Compound & Symmetry & Method & Result \\
\hline
HoZn2 & Imma & r²SCAN & resistivity times mean free path along worst axis 18.6 ×10⁻¹⁶ Ω m² \\
BaLa2Te4 & Cmcm & r2SCAN+rVV10 shifted to the HSE06 gap & refractive index at long wavelengths 2.69; electronic permittivity 7.21; refractive index at 589 nm 3.10; birefringence at long wavelengths 0.028; birefringence at 589 nm 0.066; onset of direct absorption at 1 per μm 1.88 eV \\
Ti5NbGa4 & P4/mmm & r²SCAN & permittivity at 633 nm (ε1) -2.0; permittivity at 633 nm (ε2) 24 \\
Mg2RhPd & P4/mmm & r²SCAN & field gradient Vzz (Mg) 0.52 ×10²¹ V/m²; field gradient's asymmetry (Mg) 0.70; quadrupole coupling size (Mg) 2.52 MHz; highest NQR line (Mg) 0.700 MHz; field gradient Vzz (Rh) -1.72 ×10²¹ V/m²; field gradient's asymmetry (Rh) 0.00 \\
LaIn3Bi2 & C2/c & r2SCAN+rVV10 & interband ε2 (3 eV) 14; interband ε2 (5 eV) 5.1 \\
Ag3AsSe3 & R3c & r²SCAN & r2SCAN gap without the coupling 1.02 eV \\
Rh6ZnP4 & P-6m2 & r²SCAN & elastic constant (C11) 328 GPa; elastic constant (C12) 174 GPa; elastic constant (C13) 183 GPa; elastic constant (C33) 263 GPa; elastic constant (C44) 67.7 GPa \\
Ca4P & Pm-3m & r2SCAN+rVV10 & volume 36 Å³/atom \\
La8RuPd2C & P2/m & r²SCAN & permittivity at 633 nm (ε1) 0.77; permittivity at 633 nm (ε2) 15 \\
BaZn4Ge3 & P4/mmm & r²SCAN & field gradient Vzz (Ba) 3.68 ×10²¹ V/m²; field gradient's asymmetry (Ba) 0.00; quadrupole coupling size (Ba) 21.0 MHz; highest NQR line (Ba) 10.5 MHz; field gradient Vzz (Zn) -1.54 ×10²¹ V/m²; field gradient's asymmetry (Zn) 0.86 \\
Pt3Ge & Cmcm & r²SCAN & mean Bader basin volume (Pt) 17.2 Å³; mean Bader basin volume (Ge) 11.5 Å³ \\
Ca5MgCu4 & C2/m & r²SCAN & resistivity times mean free path along worst axis 22.0 ×10⁻¹⁶ Ω m² \\
YIr2GeSi & P4/nmm & r²SCAN & energy of formation -1.0 eV/atom \\
LaSnS3 & Pnma & r²SCAN & electrons per atom (filled shells, La 5d) 1.7; electrons per atom (filled shells, La 4f) 0.2; band centre from the Fermi level (filled shells, La 4f) -2.81 eV; electrons per atom (filled shells, Sn 5s) 1.5; band centre from the Fermi level (filled shells, Sn 5s) -6.81 eV; electrons per atom (filled shells, Sn 5p) 1.8 \\
Yb3Ni & Pnma & r²SCAN & resistivity times mean free path along worst axis 49.2 ×10⁻¹⁶ Ω m² \\
C8H13NO6 & P21 & r2SCAN+rVV10 & field gradient Vzz (N) -3.34 ×10²¹ V/m²; field gradient's asymmetry (N) 0.05; quadrupole coupling size (N) 1.65 MHz; highest NQR line (N) 1.26 MHz \\